Computed values

When non-crystalline Nb0.45Ta0.33Hf0.22O2.39 is calculated with r2SCAN+rVV10 (remark: a learned potential made the glass), the gravimetric density is 6.077 g/cm³, the elastic modulus is 83.2 GPa, the average cation coordination is 5.67, the average nearest-neighbor bond length is 1.987 Å and the formation energy is -3.06 eV/atom.
When non-crystalline HfMgOxNy (Hf:Mg = 84:16, O:N = 79:21) is calculated with DFT (r2SCAN) (remark: a learned potential made the glass), the ε(0) is 18.7.
When non-crystalline Ge0.35Se0.65 is calculated with r2SCAN with HSE06's shift (remark: a learned potential made the glass), the n(1550 nm) is 2.541.
We ran r2SCAN+rVV10 on non-crystalline Sb0.24Se0.5S0.26 (remark: a learned potential made the glass) and found that its gravimetric density is 4.357 g/cm³, its elastic modulus is 17.4 GPa, its average nearest-neighbor bond length is 2.483 Å and its formation energy is -0.0560 eV/atom.
When non-crystalline Ge0.45Sb0.08Te0.19Se0.28 is calculated with r2SCAN with HSE06's shift (remark: a learned potential made the glass; this method failed a lab check: Tauc gap, between like materials), the calculated Eg (Tauc) is 0.570 eV.
When non-crystalline Si–Te (50 at.% Si and 50 at.% Te) is calculated with r2SCAN+rVV10 (remark: a learned potential made the glass), the gravimetric density is 4.091 g/cm³, the elastic modulus is 28.8 GPa, the average CN is 3.02, the average nearest-neighbor bond length is 2.486 Å and the formation energy is 0.0681 eV/atom.
We ran DFT (r2SCAN) on non-crystalline Si0.66Mg0.19La0.15O1.735 (remark: a learned potential made the glass) and found that its ε(0) is 7.75.
We ran r2SCAN+rVV10 on non-crystalline HfAlZrOxNy (Hf:Al:Zr = 71:19:10, O:N = 74:26) (remark: a learned potential made the glass) and found that its gravimetric density is 8.438 g/cm³, its elastic modulus is 152 GPa, its average cation coordination is 5.84, its average nearest-neighbor bond length is 2.081 Å and its formation energy is -3.07 eV/atom.
When non-crystalline Si0.58Al0.42O1.79 is calculated with DFT (r2SCAN) (remark: a learned potential made the glass), the ε(0) is 4.77.
We ran a learned potential on non-crystalline Si0.6La0.25Al0.15O1.8 and found that its specific mass is 3.390 g/cm³, its number density (ρN) is 67.73 atoms/nm³ and its mean coordination of the cations is 4.752.
We ran DFT (r2SCAN) on amorphous B54Si46 oxynitride with 25% N (remark: a learned potential made the glass) and found that its ε(0) is 4.27.
We ran hybrid DFT (HSE06) on amorphous Si13As8S79 (remark: a learned potential made the glass) and found that its calculated electronic gap not counting tail states is 3.37 eV.
When non-crystalline Ti0.39Y0.35Zr0.26O1.825 is calculated with DFT (r2SCAN) (remark: a learned potential made the glass), the ε(0) is 23.5.
When non-crystalline In0.88Ga0.06Si0.06O1.53 is calculated with r2SCAN with HSE06's shift (remark: a learned potential made the glass), the n(633 nm) is 2.093.
We ran r2SCAN with HSE06's shift on non-crystalline Al0.55Ti0.3Y0.15O1.65 (remark: a learned potential made the glass) and found that its calculated Eg (Tauc) is 4.46 eV and its n(633 nm) is 1.957.
We ran DFT (r2SCAN) on non-crystalline Ge0.09Te0.07Se0.84 (remark: a learned potential made the glass) and found that its ε(0) is 9.37.
When amorphous As36Sb33Te31 is calculated with r2SCAN with HSE06's shift (remark: a learned potential made the glass; this method failed a lab check: Tauc gap, between like materials), the calculated Eg (Tauc) is 0.432 eV.
When non-crystalline Hf0.65Si0.18Zr0.17O2 is calculated with DFT (r2SCAN) (remark: a learned potential made the glass), the ε(0) is 16.3.
When non-crystalline C-H (31 at.% H, balance C, mass density 2.236 g cm⁻³) is calculated with r2SCAN+rVV10 (remark: a learned potential made the glass), the elastic modulus is 249 GPa, the average CN is 3.38, the average nearest-neighbor bond length is 1.473 Å, the formation energy is 0.275 eV/atom and the P is 11 GPa.
We ran r2SCAN with HSE06's shift on non-crystalline AlScOxNy (Al:Sc = 75:25, O:N = 92:8) (remark: a learned potential made the glass) and found that its calculated Eg (Tauc) is 5.37 eV and its n(633 nm) is 1.824.
When non-crystalline In0.4Sn0.37Ga0.23O1.69 is calculated with r2SCAN with HSE06's shift (remark: a learned potential made the glass), the n(633 nm) is 2.063.
We ran r2SCAN with HSE06's shift on amorphous Al33Ti30Hf24Y13 oxide (remark: a learned potential made the glass) and found that its calculated Eg (Tauc) is 4.42 eV and its n(633 nm) is 2.051.
We ran r2SCAN+rVV10 on non-crystalline ZrHfAlOxNy (Zr:Hf:Al = 61:23:16, O:N = 65:35) (remark: a learned potential made the glass) and found that its gravimetric density is 6.283 g/cm³, its elastic modulus is 153 GPa, its average cation coordination is 5.74, its average nearest-neighbor bond length is 2.109 Å and its formation energy is -2.86 eV/atom.
We ran r2SCAN+rVV10 on non-crystalline Ta0.86Nb0.14O2.5 (remark: a learned potential made the glass) and found that its gravimetric density is 7.035 g/cm³, its elastic modulus is 87.5 GPa, its average cation coordination is 5.61, its average nearest-neighbor bond length is 1.954 Å and its formation energy is -3.00 eV/atom.
When non-crystalline Si-N-H-C (33 at.% N, 21 at.% H and 11 at.% C, balance Si, mass density 2.658 g cm⁻³) is calculated with DFT (r2SCAN) (remark: a learned potential made the glass), the ε(0) is 8.12.
When non-crystalline Mg0.5Al0.3Si0.2O1.35 is calculated with hybrid DFT (HSE06) (remark: a learned potential made the glass), the calculated band gap (tail states included) is 4.94 eV.
When non-crystalline Ge0.5Te0.13Se0.16S0.21 is calculated with r2SCAN with HSE06's shift (remark: a learned potential made the glass), the n(1550 nm) is 3.880.
We ran DFT (r2SCAN) on non-crystalline Ti0.54Ta0.46O2.23 (remark: a learned potential made the glass) and found that its ε(0) is 23.5.
We ran DFT (r2SCAN) on non-crystalline Ge0.37As0.22Se0.16S0.25 (remark: a learned potential made the glass) and found that its ε(0) is 13.1.
When amorphous Al76Y24 oxide is calculated with r2SCAN+rVV10 (remark: a learned potential made the glass), the gravimetric density is 3.789 g/cm³, the elastic modulus is 138 GPa, the average cation coordination is 5.03, the average nearest-neighbor bond length is 1.966 Å and the formation energy is -3.38 eV/atom.
When non-crystalline SiMgOxNy (Si:Mg = 87:13, O:N = 57:43) is calculated with r2SCAN+rVV10 (remark: a learned potential made the glass), the gravimetric density is 2.719 g/cm³, the elastic modulus is 144 GPa, the average cation coordination is 4.05, the average nearest-neighbor bond length is 1.740 Å and the formation energy is -2.06 eV/atom.
We ran r2SCAN+rVV10 on non-crystalline Hf0.81Al0.19O1.905 (remark: a learned potential made the glass) and found that its gravimetric density is 8.680 g/cm³, its elastic modulus is 160 GPa, its average cation coordination is 6.15, its average nearest-neighbor bond length is 2.071 Å and its formation energy is -3.65 eV/atom.